Simulation summary

CaBi<sub>4</sub>Si<sub>3</sub>O<sub>13</sub> (P6<sub>3</sub>, No. 173) | r2SCAN meta-GGA | highest phonon frequency: 1022 cm-1 | mean phonon frequency: 381 cm-1 | Debye temperature of the mean phonon frequency: 730 K | widest phonon gap: 255 cm-1 | zero point energy: 70.8 meV/atom | isochoric specific heat at 298 K: 0.332 J/(g K)
Sr<sub>3</sub>Ta<sub>2</sub>MoO<sub>9</sub> (P-3m1, No. 164) | r²SCAN+U (remark: has imaginary modes; may be too low, without LO-TO splitting) | highest phonon frequency: 833 cm-1
K<sub>4</sub>ZrTe<sub>4</sub> (P4<sub>2</sub>/nmc, No. 137) | r²SCAN+rVV10 | highest phonon frequency: 246 cm-1 | highest longitudinal phonon frequency at gamma: 246 cm-1 | mean phonon frequency: 99 cm-1 | Debye temperature of the mean phonon frequency: 189 K | widest phonon gap: 70 cm-1 | zero point energy: 18.3 meV/atom
Ba<sub>2</sub>La<sub>4</sub>CuPtO<sub>10</sub> (Cmmm, No. 65) | r2SCAN meta-GGA | highest phonon frequency: 703 cm-1 | mean phonon frequency: 253 cm-1 | Debye temperature of the mean phonon frequency: 485 K | widest phonon gap: 0 cm-1 | zero point energy: 47.0 meV/atom | isochoric specific heat at 298 K: 0.309 J/(g K)
MgH<sub>4</sub>S<sub>2</sub>I<sub>2</sub> (Cmm2, No. 35) | r²SCAN+rVV10 | highest phonon frequency: 2580 cm-1 | highest longitudinal phonon frequency at gamma: 2580 cm-1 | mean phonon frequency: 614 cm-1 | Debye temperature of the mean phonon frequency: 1178 K | widest phonon gap: 1374 cm-1 | zero point energy: 114.2 meV/atom
YCuHfS<sub>4</sub> (Imma, No. 74) | r2SCAN meta-GGA (remark: may be too low, without LO-TO splitting) | highest phonon frequency: 359 cm-1
Pt7Cu (Fm-3m) | r2SCAN meta-GGA | highest phonon frequency: 206 cm-1 | mean phonon frequency: 124 cm-1 | Debye temperature of the mean phonon frequency: 238 K | widest phonon gap: 0 cm-1 | zero point energy: 23.1 meV/atom | isochoric specific heat at 298 K: 0.135 J/(g K)
As<sub>2</sub>SeS<sub>2</sub> (P2<sub>1</sub>/c, No. 14) | r²SCAN+rVV10 | highest phonon frequency: 376 cm-1 | highest longitudinal phonon frequency at gamma: 374 cm-1 | mean phonon frequency: 184 cm-1 | Debye temperature of the mean phonon frequency: 353 K | widest phonon gap: 29 cm-1 | zero point energy: 34.3 meV/atom
Co(H<sub>2</sub>PO<sub>4</sub>)<sub>2</sub>·2H<sub>2</sub>O (P2<sub>1</sub>/c, No. 14) | r²SCAN+U+rVV10 | highest phonon frequency: 3408 cm-1 | highest longitudinal phonon frequency at gamma: 3408 cm-1 | mean phonon frequency: 930 cm-1 | Debye temperature of the mean phonon frequency: 1785 K | widest phonon gap: 1043 cm-1 | zero point energy: 173.0 meV/atom
Sc2MgGa2 (P4/mbm) | r2SCAN meta-GGA | highest phonon frequency: 278 cm-1 | mean phonon frequency: 173 cm-1 | Debye temperature of the mean phonon frequency: 332 K | widest phonon gap: 0 cm-1 | zero point energy: 32.2 meV/atom | isochoric specific heat at 298 K: 0.462 J/(g K)
Rb<sub>4</sub>CaBr<sub>6</sub> (R-3c, No. 167) | r²SCAN+rVV10 | highest phonon frequency: 224 cm-1 | highest longitudinal phonon frequency at gamma: 224 cm-1 | mean phonon frequency: 88 cm-1 | Debye temperature of the mean phonon frequency: 168 K | widest phonon gap: 65 cm-1 | zero point energy: 16.3 meV/atom
ZnInGaTe<sub>2</sub>Se<sub>2</sub> (P1, No. 1) | r²SCAN+rVV10 | highest phonon frequency: 248 cm-1 | highest longitudinal phonon frequency at gamma: 248 cm-1 | mean phonon frequency: 134 cm-1 | Debye temperature of the mean phonon frequency: 258 K | widest phonon gap: 7 cm-1 | zero point energy: 25.0 meV/atom
SrMoF6 (P-1) | r²SCAN+U | highest phonon frequency: 664 cm-1 | highest longitudinal phonon frequency at gamma: 664 cm-1 | mean phonon frequency: 267 cm-1 | Debye temperature of the mean phonon frequency: 512 K | widest phonon gap: 133 cm-1 | zero point energy: 49.6 meV/atom
Cu<sub>2</sub>MgF<sub>6</sub> (Pnnm, No. 58) | r2SCAN meta-GGA | highest phonon frequency: 616 cm-1 | highest longitudinal phonon frequency at gamma: 616 cm-1 | mean phonon frequency: 284 cm-1 | Debye temperature of the mean phonon frequency: 545 K | widest phonon gap: 0 cm-1 | zero point energy: 52.9 meV/atom
Ag2GaAlO4 (I-4) | r2SCAN meta-GGA | highest phonon frequency: 834 cm-1 | highest longitudinal phonon frequency at gamma: 826 cm-1 | mean phonon frequency: 334 cm-1 | Debye temperature of the mean phonon frequency: 640 K | widest phonon gap: 181 cm-1 | zero point energy: 62.1 meV/atom
Ag<sub>6</sub>MgF<sub>8</sub> (R-3, No. 148) | r2SCAN meta-GGA | highest phonon frequency: 472 cm-1 | highest longitudinal phonon frequency at gamma: 472 cm-1 | mean phonon frequency: 181 cm-1 | Debye temperature of the mean phonon frequency: 347 K | widest phonon gap: 73 cm-1 | zero point energy: 33.6 meV/atom
WN<sub>2</sub> (Fd-3m, No. 227) | r2SCAN meta-GGA | highest phonon frequency: 1251 cm-1 | mean phonon frequency: 399 cm-1 | Debye temperature of the mean phonon frequency: 766 K | widest phonon gap: 267 cm-1 | zero point energy: 74.3 meV/atom | isochoric specific heat at 298 K: 0.261 J/(g K)
schoenite (K<sub>2</sub>Mg(SO<sub>4</sub>)<sub>2</sub>·6H<sub>2</sub>O) | r2SCAN meta-GGA | highest phonon frequency: 3529 cm-1 | highest longitudinal phonon frequency at gamma: 3529 cm-1 | mean phonon frequency: 928 cm-1 | Debye temperature of the mean phonon frequency: 1779 K | widest phonon gap: 1604 cm-1 | zero point energy: 172.5 meV/atom
LaCu<sub>2</sub>O<sub>4</sub> (I4<sub>1</sub>/a, No. 88) | r2SCAN meta-GGA | highest phonon frequency: 625 cm-1 | highest longitudinal phonon frequency at gamma: 621 cm-1 | mean phonon frequency: 325 cm-1 | Debye temperature of the mean phonon frequency: 624 K | widest phonon gap: 0 cm-1 | zero point energy: 60.5 meV/atom
BiAsSe (Pnma, No. 62) | r²SCAN+rVV10 (remark: may be too low, without LO-TO splitting) | highest phonon frequency: 251 cm-1
HoScO<sub>3</sub> (Pnma, No. 62) | r2SCAN meta-GGA | highest phonon frequency: 705 cm-1 | highest longitudinal phonon frequency at gamma: 705 cm-1 | mean phonon frequency: 335 cm-1 | Debye temperature of the mean phonon frequency: 643 K | widest phonon gap: 13 cm-1 | zero point energy: 62.3 meV/atom
Mn<sub>2</sub>VO<sub>3</sub>(PO<sub>4</sub>) (Cm, No. 8) | r²SCAN+U | highest phonon frequency: 1113 cm-1 | highest longitudinal phonon frequency at gamma: 1113 cm-1 | mean phonon frequency: 424 cm-1 | Debye temperature of the mean phonon frequency: 813 K | widest phonon gap: 147 cm-1 | zero point energy: 78.8 meV/atom
Ba<sub>3</sub>TiNb<sub>2</sub>O<sub>9</sub> (P-3m1, No. 164) | r²SCAN+U (remark: may be too low, without LO-TO splitting) | highest phonon frequency: 660 cm-1
CaPdP<sub>2</sub>O<sub>7</sub> (Imma, No. 74) | r2SCAN meta-GGA | highest phonon frequency: 1277 cm-1 | highest longitudinal phonon frequency at gamma: 1277 cm-1 | mean phonon frequency: 485 cm-1 | Debye temperature of the mean phonon frequency: 931 K | widest phonon gap: 130 cm-1 | zero point energy: 90.3 meV/atom